Computed values

| Formula | Case | Theory | Remark | Result |
|---|---|---|---|---|
| oxidation of the Si-Si bond in the silicon cluster model SiHF2-SiH3 by aqueous H2O2/HCl | 3 extra explicit water molecules, etchant 1 M with components pre-complexed, non-lowest alternative, concerted one-step oxidation | PBE0-D3(BJ)/SMD//B3LYP-D4 | this method missed its lab check | activation free energy at 25 °C (largest rise from the reactants or any earlier minimum) 71.6 kJ mol⁻¹ |
| amorphous Na2Si2O5 | one Ar atom, at one cell's bottleneck, in a ring of 2 Na, 5 Si and 7 O atoms, centred 1.3 Å from the nearest atom of the undisturbed glass, closest contact Ar to O 2.60 Å, at the transition state | r²SCAN+rVV10 | a learned potential made the glass; bonds of the glass change | atoms-in-molecules (AIM) charge on argon -0.02 e; max. glass-atom displacement 2.04 Å; E_strain (glass) 0.72 eV; residual strain energy E_strain after removing the gas 0.10 eV |
| a Si vacancy near the interface of pseudomorphic Si0.5Ge0.5 on Si(001) | 2.1 Å into the Si0.5Ge0.5 from interface 1, at a site bonded to 1 Ge + 3 Si | TASK | one site in one model; the same calculation in HSE06 missed its lab check | effective correlation energy U for defect charge q = -1 0.37 eV |
| zinc-blende InP | vacancy-assisted diffusion of substitutional As on P sites, path: the lowest for long-range travel, charge -1 | DD-r²SCAN | a rival form or path lies close; the same calculation in r2SCAN missed its lab check | migration volume (positive if pressure raises the barrier) 7.1 Å^3; strain derivative of the migration barrier for biaxial strain in the (001) plane (tensile positive), minimum over orientations -128 meV/%; maximum ∂E_m/∂ε_biax over orientations, (001) plane, tensile strain positive 120 meV/%; minimum strain derivative of the migration barrier over orientations, uniaxial stress along [110] (tensile strain positive) -103 meV/%; maximum strain derivative of the migration barrier over orientations, uniaxial stress along [110] (tensile strain positive) 98 meV/% |
| a parallel bilayer of CdI2-type ZnCl2 sliding from AbC AbC to AbC BcA stacking | sites lettered from the bottom, anions in capitals | optB86b-vdW | not checked against measurements; this method probably binds layers somewhat too strongly | interlayer binding energy in AbC AbC stacking 16.97 meV/Å^2; ΔE_slide out of AbC AbC stacking 10.52 meV per unit cell; sliding energy barrier per unit area, starting from AbC AbC stacking 0.969 meV/Å^2; barrier to interlayer sliding from the AbC BcA stacking order 9.40 meV per unit cell |
| amorphous In-Ga-Zn oxide (In:Ga:Zn = 1:4:1) | O atom (neighbours Ga at 1.89 Å (which has 5 O), Ga at 2.01 Å (6 O), In at 2.22 Å (5 O)), defect-free, quenched sample 2, 1 eV broadening, energy scale calibrated to ZnO's measured peak | LAK with a full core hole on r²SCAN geometries | not checked against measurements; a learned potential made the glass | O K-edge XAS peak cross-section (1st of 3 peaks) 1.00 Mb; X-ray absorption cross-section σ at the 2nd of 3 O K-edge peaks 0.79 Mb; peak absorption cross section σ_peak at the oxygen K edge (3rd peak out of 3) 0.73 Mb |
| interstitial H near the interface of Si3N4 on the polar faces of GaN | 4.9 Å into GaN from interface 2, N face (000-1) of GaN against Si3N4, bonded to 1 N at charge +1 and to 3 Ga at charge -1 | HISS | one site in one model; one charge is only metastable; the same calculation in HSE06 missed its lab check | +1/0 trap level above the GaN valence band edge 5.06 eV |
| Co_i in a-SiCN:H ([H] = 21 at.%) | q = 0, average of the lowest-energy sites of the cells | DFT-r2SCAN | the glass is a bond-switching model; the guest binds to a flaw of the glass in some cells | Bader partial charge of cobalt 0.24 e; net spin moment 1 Bohr magnetons |